[DFT-HSE06] monoclinic Bi4 Ca1 Y3 (space group P2/c): mean density of states in a window of roughly ±0.4 eV centred on E_F = 0.339 states/eV per atom
[DFT-PBEsol] CuAl2Se3I (space group Cm), Cd substituting for Cu, 25% Cd: calculated largest gap near E_F = 1.033 eV, calculated energy gap between occupied and unoccupied states = 0.000 eV
[DFT-HSE06] Mg2GeO4 (space group Fd-3m), Cu substituting for Ge, 12.5% Cu: calculated largest gap near E_F = 3.212 eV, calculated energy gap between occupied and unoccupied states = 1.883 eV, total spin moment m_s of the cell = 3 Bohr magnetons, maximum atom-resolved spin moment = 1.146 Bohr magnetons [measured: Mg2GeO4 (spinel, Fd-3m): optical gap = 5.1 eV (film, spectroscopic ellipsometry)]
[rVV10] rhombohedral B2 Mn1 O6 Sr1 (space group R-3): maximum atom-resolved spin moment = 2.697 Bohr magnetons
[DFT (LDA)] orthorhombic As2 Ni1 Sr1 Ta1 (space group F222): mean density of states in a window of roughly ±0.4 eV centred on E_F = 0.718 states/eV per atom
[PBEsol+DMFT] hexagonal N5 Nb3 V2 (space group P-6m2), neutral vanadium vacancy, calculated in a cell of 40 atoms: largest paramagnetic-state d-shell local moment at long times = 0.472 Bohr magnetons, largest instantaneous d-shell magnetic moment = 1.747 Bohr magnetons
[DFT-r2SCAN] MnPdPt4 (space group C2/m) (remark: not the ground state): Hill-averaged Poisson ratio = 0.359, longitudinal sound velocity v_l (polycrystalline) = 4.253 km/s, transverse acoustic velocity v_T in polycrystalline form = 1.996 km/s, Θ_D (elastic) = 270.6 K
[DFT-HSE06] triclinic As1 Mo2 S2 (space group P-1), neutral As vacancy, 30 atoms per supercell, pure elements as reference (remark: doubtful: it includes the strain energy of another functional's geometry): formation energy = 1.8 eV